Simulation summary

crystal & space group & theory & optical birefringence & refractive index \\
\hline
monoclinic AgAlTeS & Cc, #9 & HSEsol, of the electrons alone, at long wavelengths & 0.082 & 2.522 \\